Computed values

Calculations on orthorhombic Cd7S4Se3 (#44) with SOGGA yield a m_h* (harmonic average over directions) of 0.218 m0. With LMBJ, we obtain for rhombohedral NiCN2 (#166) a m_h* (harmonic average over directions) of 0.814 m0 and a maximum atom-resolved spin moment of 1.695 μB. With r2SCAN meta-GGA, we obtain for orthorhombic ordered KTlSe1.5S0.5 (#42) a m_h* (harmonic average over directions) of 0.904 m0, a highest phonon frequency at q = 0 for the cell used in the calculation of 261.5 cm⁻¹ and a mixing energy relative to KTlSe2 and KTlS2 in the I4/mcm structure of 3.600 meV per atom. Calculations on Rb2SbF5 (Cmcm) with DFT (PBEsol) (remark: doubtful) yield a m_h* (harmonic average over directions) of 7.574 m0. Calculations on monoclinic AuCdAlTe3 (#8) with r2SCAN meta-GGA (remark: doubtful) yield a m_h* (harmonic average over directions) of 0.124 m0. With DFT (PBEsol), we obtain for triclinic ordered LiTa0.5Nb0.5O3 (#1) (remark: doubtful) a m_h* (harmonic average over directions) of 1.629 m0. Calculations on tetragonal Ca2SiTe4 (#121) with DFT (PBEsol) yield a m_h* (harmonic average over directions) of 1.028 m0. Calculations on tetragonal ordered MgGe0.5Si0.5P2 (#82) with GLLB-SC yield a m_h* (harmonic average over directions) of 0.401 m0. Calculations on tetragonal ordered Mg0.5Cd0.5F2 (#109) with DFT (PBEsol) (remark: doubtful) yield a m_h* (harmonic average over directions) of 2.338 m0. Calculations on trigonal ScTlSnBr6 (#149) with r2SCAN+rVV10 yield a m_h* (harmonic average over directions) of 2.049 m0. With TASK, we obtain for tetragonal HfThCl8 (#119) a m_h* (harmonic average over directions) of 1.235 m0. With r2SCAN meta-GGA, we obtain for SnPb3Se2Te2 (Fmm2) (remark: doubtful: the gap is so narrow that the bands may be inverted) a m_h* (harmonic average over directions) of 0.143 m0. Calculations on tetragonal Rb2PoCl6 (#87) with DFT (PBEsol) (remark: doubtful) yield a m_h* (harmonic average over directions) of 2.277 m0. Calculations on tetragonal B7NAs6 (#119) with DFT (PBEsol) (remark: doubtful: the gap is so narrow that the bands may be inverted) yield a m_h* (harmonic average over directions) of 0.266 m0. Calculations on cubic BaCaAuP (#216) with DFT (PBEsol) yield a m_h* (harmonic average over directions) of 0.254 m0, a Hill shear modulus of 19.99 GPa, a Hill-averaged Young's modulus of 52.97 GPa, a C11 of 100.8 GPa and a C12 of 25.34 GPa. Calculations on orthorhombic ordered Rb0.6Na0.4I (#71) with DFT (PBEsol) yield a m_h* (harmonic average over directions) of 1.040 m0, a Hill shear modulus of 6.34 GPa, a Hill-averaged Young's modulus of 16.39 GPa, a highest phonon frequency at q = 0 for the cell used in the calculation of 165.9 cm⁻¹, a ν_H of 0.293 and a polycrystalline longitudinal elastic wave velocity v_l of 2.360 km s⁻¹.